Computed values

transition-state theory on rev-vdW-DF2//r2SCAN+rVV10 run on pristine TiN(100), Mo(CO)6 adsorbed on a full inhibitor layer of methanethiol (bound by MeSH → CH3S* + ½ H2; 6.2 per nm²), less one molecule per cell,, A = 1.78 nm², P = 10 Pa (remark: not checked against measurements; with estimated vibrations) finished: log10 θ_eq of the intact molecule at 250 °C, neglecting reactions = -10.4
transition-state theory on r2SCAN+rVV10 run on hydroxylated α-cristobalite SiO₂(101) (4.9 single silanols/nm²), tricarbonyl(trimethylenemethane)ruthenium adsorbed on a full inhibitor layer of (dimethylamino)trimethylsilane (bound by SiMe3(NMe2) + H* → SiC3H9* + C2H7N; 2.5 per nm²), less one molecule per cell,, A = 1.63 nm², P = 10 Pa (remark: not checked against measurements; with estimated vibrations) finished: log10 θ_eq of the intact molecule at 250 °C, neglecting reactions = -7.2
transition-state theory on rev-vdW-DF2//r2SCAN+rVV10 run on F-terminated amorphous HfO₂ (6.7 F nm⁻²), MoO2Cl2 adsorbed, A = 1.19 nm², P = 10 Pa (remark: not checked against measurements; includes a rearrangement of the surface; one patch of a glass that a learned potential made; the slab has a lower form) finished: log10 θ_eq of the intact molecule at 250 °C, neglecting reactions = -3.9
transition-state theory on optB88-vdW//r2SCAN+rVV10 run on clean Cu(111), bis(ethylcyclopentadienyl)ruthenium adsorbed on a full inhibitor layer of octylphosphonic acid (bound by OctPO3H2 → PC8H18O3* + ½ H2; 5.4 per nm²), less one molecule per cell,, A = 1.48 nm², P = 10 Pa (remark: not checked against measurements; the reference layer relaxed to a lower form; with estimated vibrations) finished: log10 θ_eq of the intact molecule at 250 °C, neglecting reactions = -8.9
transition-state theory on optB88-vdW//r2SCAN+rVV10 run on clean W(110), HfCl4 adsorbed on a full inhibitor layer of acetone (bound by acetone → C3H5O* + ½ H2; 4.7 per nm²), less one molecule per cell,, A = 1.48 nm², P = 10 Pa (remark: not checked against measurements; with estimated vibrations) finished: log10 θ_eq of the intact molecule at 250 °C, neglecting reactions = -6.0
transition-state theory on rev-vdW-DF2//r2SCAN+rVV10 run on clean Ru(0001), tetrakis(dimethylamido)hafnium adsorbed on a full inhibitor layer of pentanenitrile (bound by BuCN → C5H8N* + ½ H2; 2.5 per nm²), less one molecule per cell,, A = 1.57 nm², P = 10 Pa (remark: not checked against measurements; with estimated vibrations) finished: log10 θ_eq of the intact molecule at 250 °C, neglecting reactions = -3.3